Computed values

formula & space group & system & functional & remark & result \\
\hline
pristine Ru(0001) & - & reaction Ru(tmm)(CO)3 → Ru(tmm)(CO)2* + CO* (Ru(tmm)(CO)3 = tricarbonyl(trimethylenemethane)ruthenium) at a full inhibitor layer of ethanol (bound by EtOH → C2H5O* + ½ H2; 5.7 per nm²), less one molecule per cell,, 1.57 nm² slab cell, gas phase at 10 Pa & transition-state theory on rev-vdW-DF2//r2SCAN+rVV10 & not checked against measurements; from a constrained structure, not a true saddle; the inhibitors move aside, over an unknown barrier; the rate leaves out the wait in a deeper state, so may be far too fast; the top may be a constrained point on the way into the layer; with estimated vibrations & log10 of the rate constant from the adsorbed state in s⁻¹ at 250 °C 5.0 \\
SiO2 & - & recoiling O atom, α-quartz structure, bonded to 2 Si, 180-atom cell at 0 K, kicked along [-0.02 0.02 0.01 -1], 43° from pointing at a bonded neighbour, on a line that passes 1.1 Å from the Si atom 1.2 Å ahead, one trajectory after a recoil of 22.6 eV & r2SCAN molecular dynamics & - & potential energy increase ΔU with respect to the ideal lattice after 27.8 fs 14.63 eV; potential energy increase ΔU with respect to the ideal lattice after 41.33 fs 15.92 eV; potential energy increase ΔU with respect to the ideal lattice after 64.57 fs 17.68 eV; potential energy increase ΔU with respect to the ideal lattice after 93.65 fs 16.30 eV; potential energy increase ΔU with respect to the ideal lattice after 141.48 fs 15.27 eV; potential energy increase ΔU with respect to the ideal lattice after 208.79 fs 13.83 eV \\
InGaZnO4 (IGZO) & No. 10 & complex formed by a substitutional N impurity at the O site and a substitutional Sn impurity at the In site, row-ordered Ga/Zn, charge state 0, at the O site (1 Ga at 1.94 Å, 3 In at 2.21–2.23 Å) and the In site (6 O at 2.17–2.23 Å) & r²SCAN & such values missed their lab check, which had only other elements & initial-state In 3d BE shift vs. the perfect crystal (avg. of 2 atoms, 2.6 Å from defect center) -0.12 eV; Ga 2p initial-state CLS (binding-energy scale, perfect-crystal reference) of one atom at a distance of 2.6 Å from the defect centre -0.18 eV; initial-state In 3d BE shift vs. the perfect crystal (avg. of 2 atoms, 3.5 Å from defect center) 0.11 eV; initial-state In 3d BE shift vs. the perfect crystal (avg. of 2 atoms, 4.2 Å from defect center) 0.15 eV \\
c-boron nitride & - & interstitial Si atom, electrically neutral & PBEsol (partly with r2SCAN force constants) + T-matrix and Boltzmann transport & the same calculation in r2SCAN missed its lab check; rough, as it's largely extrapolated to long waves; from a small supercell, whose images affect the defect strongly & k_L (300 K, defect conc. 1e21 cm⁻³) 59.9 W/(m·K) \\
gaseous GaH(NMe2) & - & name: (dimethylamido)hydridogallium & binary-encounter-Bethe (BEB) theory on Hartree-Fock orbitals with an ωB97M-V threshold & not checked against measurements & maximum total electron ionization cross section σ_max 11.3 Å²; electron energy at the peak of the ionisation cross section 74 eV \\
loss of the cyclic CCHCHCHCH ligand from adsorbed Mo(cyclo-CCHCHCHCH) to the Mo(111) surface, leaving Mo* & - & - & r2SCAN+rVV10//rev-vdW-DF2 & the same calculation in rev-vdW-DF2 missed its lab check; the saddle has no imaginary mode on a rigid slab & activation energy from the adsorbed reactant 0.83 eV \\
diamond cubic silicon & No. 227 & Ga–vacancy pair, charge 0, spin 1/2, about Cs symmetry, nucleus: Si with 3 Si at 2.37 to 2.44 Å, 3.73 Å from the atom with the most spin, mean of 2 alike & r2SCAN on HSE06 geometries & the isotropic part lacks core polarization & ²⁹Si isotropic hyperfine coupling constant -69.9 MHz; A_dip(²⁹Si) (A∥ = A_iso + 2A_dip) -4.15 MHz \\
φ-AgIn2 & - & r2SCAN-optimized geometry & GGA-PBEsol & - & Sharvin conductance per unit area through the (001) plane 0.791 ×10¹⁵ S/m²; Sharvin conductance per unit area through the (100) plane 0.805 ×10¹⁵ S/m²; Sharvin conductance per unit area through the (110) plane 0.745 ×10¹⁵ S/m²; Sharvin conductance per unit area through the (101) plane 0.768 ×10¹⁵ S/m²; Sharvin conductance per unit area through the (111) plane 0.786 ×10¹⁵ S/m² \\
*CH3CCH → *CH2CCH + *H over Rh(211) & - & - & rev-vdW-DF2 & - & length of the breaking C-H bond in the transition state 1.50 angstrom; modulus of the imaginary harmonic frequency of the transition structure on a rigid slab 838 1/cm; net Bader charge on the adsorbate in the activated complex -0.32 e; ZPE(TS) − ZPE(reactant state) -0.14 eV \\
m-ZrO2(-111) hydroxylated with 4.5 bridging OH nm⁻² & - & reaction O-H* + HfCp(NMe2)3 → O-Hf(C5H5)(NMe2)2* + HNMe2 (HfCp(NMe2)3 = (cyclopentadienyl)tris(dimethylamido)hafnium), 1.33 nm² slab cell, gas phase at 10 Pa & transition-state theory on HSE06-D3(BJ)//r2SCAN+rVV10 & r2SCAN+rVV10 missed its lab check on sticking probabilities; a lower, reacted state exists; includes a rearrangement of the surface & log10 of the net rate per site in s⁻¹ at 150 °C, for this reaction in the absence of competing ones 4.1; log10 of the net rate per site in s⁻¹ at 250 °C, for this reaction in the absence of competing ones 4.1; log10 of the net rate per site in s⁻¹ at 350 °C, for this reaction in the absence of competing ones 4.0; log10 of the net rate per site in s⁻¹ at 450 °C, for this reaction in the absence of competing ones 3.9 \\
pristine W(110) & - & reaction HfCp2Cl2 → Hf(C5H5)2Cl* + Cl* (HfCp2Cl2 = dichlorobis(cyclopentadienyl)hafnium) at a full inhibitor layer of (dimethylamino)trimethylsilane (bound by SiMe3(NMe2) → SiC5H14N* + ½ H2; 2.0 per nm²), less one molecule per cell,, 1.48 nm² slab cell, gas phase at 10 Pa & transition-state theory on r2SCAN+rVV10 & not checked against measurements; the product can fall back, so it assumes a further step that takes 1 s; with estimated vibrations & log10 of the net rate per site in s⁻¹ at 150 °C, for this reaction in the absence of competing ones 4.1; log10 of the net rate per site in s⁻¹ at 250 °C, for this reaction in the absence of competing ones 4.1; log10 of the net rate per site in s⁻¹ at 350 °C, for this reaction in the absence of competing ones 3.0 \\
m-hafnium oxide & - & complex formed by a substitutional C impurity at the O site and a substitutional N impurity at the O site, charge +3, at a 3-fold site of O, C1 symmetry, local vibrational mode: the only one, mainly a stretch of N-C & r²SCAN & - & kinetic energy distribution (KED) fraction for the C atom in the defect 0.55; kinetic energy distribution (KED) fraction for the N atom in the defect 0.45 \\